Simulation summary

DFT-r2SCAN run on Nb8Co4SnSb3 in Cm finished: distance from antimony to the closest atom in its first coordination shell = 2.581 angstrom, distance from Sb to its farthest first-shell neighbor = 2.925 angstrom